{"compound": "Heusler Ni2ZrAl", "experimental value": "a = 6.123 Å (Cu2MnAl type)", "method": "r²SCANh", "lattice parameter a [angstrom]": 6.075}